{"formula": "ZrSi2", "sg": "Cmcm", "case": "Ga solute, chemical-potential range limited by precipitation of the pure elements or by vacancies forming spontaneously, without other compounds as competing phases", "xc": "RPBE on r²SCAN geometries", "remark": "the same calculation in r2SCAN missed its lab check", "equilibrium activation energy of diffusion by Si vacancies, from its most stable site (Zr-rich) [eV]": 1.22, "equilibrium activation energy of diffusion by Si vacancies, from its most stable site (Si-rich) [eV]": 2.05}